Formula	Case	Functional	Remark	Result
clean Rh(111)	Ta atom (bonded to 5 F, and to Rh of the surface) of intact adsorbed TaF5, adsorbed at an areal density of 1.01/nm²	r²SCAN ΔSCF on r²SCAN+rVV10 geometries	its lab check passed, but had no case like this; its calibration, in a metal, may not carry over; less sure for a transition metal in a compound	Ta 4f7/2 binding energy (referenced to the Fermi level, calibrated to one measured line) 26.09 eV
gaseous (tert-butylimido)tris(dimethylamido)tantalum (Ta(NtBu)(NMe2)3)	Ta atom (bonded to 4 N), isolated molecule	PBEsol ΔSCF on r²SCAN+rVV10 geometries	its lab check passed, but lacked some of these elements; its calibration, in a metal, may not carry over; less sure for a transition metal in a compound	vacuum-referenced Ta 4f7/2 core-level binding energy calibrated against one experimental peak 28.61 eV
TaN(100) (cubic, clean, distorted)	surface Ta atom (bonded to 5 N, and to Si of the adsorbate; 0.6 Å below the adsorbate-free surface's top heavy atom) beside reacted SiH2Cl2 (split into ClH2Si (on Ta) and Cl (on Ta)), adsorbed at an areal density of 0.65/nm²	PBEsol ΔSCF on r²SCAN+rVV10 geometries	its lab check passed, but had no case like this; the thin slab distorts; the surface is metastable, as it has a lower form; the slab is probably too thin, so it may be 0.4 eV off; its calibration, in a metal, may not carry over; other products may be lower	Ta 4f7/2 binding energy (referenced to the Fermi level, calibrated to one measured line) 23.42 eV
bare RuAl(110) surface	Ta atom (in C8H24N4Ta; bonded to 4 N, and to 2 Ru and 2 Al of the surface) of reacted Ta(NMe2)5 (split into C8H24N4Ta (on Al and Ru), C2H5N (on Al and Ru) and H (on Ru)), adsorbed at an areal density of 1.00/nm²	r²SCAN ΔSCF on r²SCAN+rVV10 geometries	its lab check passed, but had no case like this; its calibration, in a metal, may not carry over; other products may be lower; less sure for a transition metal in a compound	Ta 4f7/2 binding energy (referenced to the Fermi level, calibrated to one measured line) 23.96 eV
clean Ta(110)	surface Ta atom (bonded to 10 Ta, and to O of the adsorbate; 0.1 Å above the adsorbate-free surface's top heavy atom; one of 2 alike) beside intact adsorbed MeOH, adsorbed at an areal density of 0.81/nm²	r²SCAN ΔSCF on r²SCAN+rVV10 geometries	at best metastable, as a reacted form is lower	Ta 4f7/2 binding energy (referenced to the Fermi level, calibrated to one measured line) 22.08 eV; Ta 4f7/2 BE shift from the substrate signal 0.52 eV; initial-state part of BE(Ta 4f7/2) − BE(substrate Ta 4f7/2) 0.65 eV; screening component of the substrate-referenced tantalum 4f7/2 binding-energy shift -0.13 eV
clean Mo(110)	Ta atom (in Cl4Ta; bonded to 4 Cl, and to 4 Mo of the surface) of the adsorbed product of the step TaCl5 → TaCl4* + Cl*, adsorbed at an areal density of 0.89/nm²	PBEsol ΔSCF on r²SCAN+rVV10 geometries	its lab check passed, but had no case like this; its calibration, in a metal, may not carry over; the product may have lower forms; less sure for a transition metal in a compound	Ta 4f7/2 binding energy (referenced to the Fermi level, calibrated to one measured line) 23.12 eV
gaseous tantalum pentabromide (TaBr5)	Ta atom (bonded to 5 Br), free molecule	PBEsol ΔSCF on r²SCAN+rVV10 geometries	its lab check passed, but lacked some of these elements; its calibration, in a metal, may not carry over; less sure for a transition metal in a compound	vacuum-referenced Ta 4f7/2 core-level binding energy calibrated against one experimental peak 32.60 eV
gaseous pentaethoxotantalum (Ta(OEt)5)	Ta atom (bonded to 5 O), isolated molecule	HSE06 ΔSCF on r²SCAN+rVV10 geometries	its lab check passed, but lacked some of these elements; its calibration, in a metal, may not carry over; less sure for a transition metal in a compound	vacuum-referenced Ta 4f7/2 core-level binding energy calibrated against one experimental peak 31.23 eV
amorphous SiO2 bearing 4.1 OH groups per square nanometer	Ta atom (in C10H31N5Ta; bonded to 5 N, and to O of the surface) of reacted Ta(NMe2)5 (turned into C10H31N5Ta (with H from the slab, on O)), adsorbed at an areal density of 0.69/nm²	r²SCAN ΔSCF on r²SCAN+rVV10 geometries	its lab check passed, but had no case like this; one small patch, and a learned potential made the glass; the surface is metastable, as it has a lower form; its calibration, in a metal, may not carry over; other products may be lower; less sure for a transition metal in a compound	Ta 4f7/2 XPS binding energy referred to the vacuum level of the surface before adsorption and calibrated to a single measured peak 29.98 eV
Ru(0001) with one hcp-bound O atom per four top-layer Ru atoms (2×2 periodicity)	Ta atom (bonded to 5 N) of intact adsorbed Ta(NMe2)5, adsorbed at an areal density of 0.99/nm²	RPBE ΔSCF on r²SCAN+rVV10 geometries	its lab check passed, but had no case like this; its calibration, in a metal, may not carry over; less sure for a transition metal in a compound	Ta 4f7/2 binding energy (referenced to the Fermi level, calibrated to one measured line) 24.25 eV
clean Si-Co-Si trilayer-terminated CoSi2(111)	Ta atom (in C8H24N4Ta; bonded to 4 N, and to Co and Si of the surface) of reacted Ta(NMe2)5 (split into C8H24N4Ta (on Co and Si) and C2H6N (on Si)), adsorbed at an areal density of 0.91/nm²	PBEsol ΔSCF on r²SCAN+rVV10 geometries	its lab check passed, but had no case like this; its calibration, in a metal, may not carry over; other products may be lower; less sure for a transition metal in a compound	Ta 4f7/2 binding energy (referenced to the Fermi level, calibrated to one measured line) 23.88 eV
(OH + H)/Si(100)-(2×1) (one pair per dimer, all OH on one side of the row)	Ta atom (bonded to 5 Cl, and to O of the surface) of intact adsorbed TaCl5, adsorbed at an areal density of 0.85/nm²	HSE06 ΔSCF on r²SCAN+rVV10 geometries	its lab check passed, but had no case like this; its calibration, in a metal, may not carry over; less sure, as electrons probably drifted into a level that the hole pulls down; less sure for a transition metal in a compound	Ta 4f7/2 XPS binding energy referred to the vacuum level of the surface before adsorption and calibrated to a single measured peak 31.19 eV
clean Cu(111)	Ta atom (bonded to 5 F, and to Cu of the surface) of intact adsorbed TaF5, adsorbed at an areal density of 1.14/nm²	r²SCAN ΔSCF on r²SCAN+rVV10 geometries	its lab check passed, but had no case like this; its calibration, in a metal, may not carry over; less sure for a transition metal in a compound	Ta 4f7/2 binding energy (referenced to the Fermi level, calibrated to one measured line) 26.85 eV
(0001) face of beta-Si3N4 bearing 6.0 NH2 and 6.0 NH species per square nanometre	Ta atom (in Cl3H2NTa; bonded to N and 3 Cl, and to N of the surface) of the adsorbed product of the step N-TaCl4* + NH3 → N-TaCl3(NH2)* + HCl (earlier: TaCl5 binds at N-H and loses Cl as HCl), adsorbed at an areal density of 0.67/nm²	HSE06 ΔSCF on r²SCAN+rVV10 geometries	its lab check passed, but had no case like this; its calibration, in a metal, may not carry over; the product may have lower forms; less sure for a transition metal in a compound	Ta 4f7/2 XPS binding energy referred to the vacuum level of the surface before adsorption and calibrated to a single measured peak 29.09 eV
a-Al2O3 with F coverage of 7.2 nm⁻²	Ta atom (bonded to 5 Cl, and to O of the surface) of intact adsorbed TaCl5, adsorbed at an areal density of 0.90/nm²	PBEsol ΔSCF on r²SCAN+rVV10 geometries	its lab check passed, but had no case like this; one small patch, and a learned potential made the glass; the surface is metastable, as it has a lower form; its calibration, in a metal, may not carry over; a bond of the surface opens; less sure for a transition metal in a compound	Ta 4f7/2 XPS binding energy referred to the vacuum level of the surface before adsorption and calibrated to a single measured peak 32.65 eV
hydroxylated monoclinic HfO2(-111), with 2.3 terminal OH and 2.3 bridging OH per nm²	Ta atom (in Cl4Ta; bonded to 4 Cl, and to 2 O of the surface) of the adsorbed product of the step O-H* + TaCl5 → O-TaCl4* + HCl, coverage 0.76 per nm²	HSE06 ΔSCF on r²SCAN+rVV10 geometries	its lab check passed, but had no case like this; its calibration, in a metal, may not carry over; the product may have lower forms; less sure for a transition metal in a compound	Ta 4f7/2 XPS binding energy referred to the vacuum level of the surface before adsorption and calibrated to a single measured peak 31.58 eV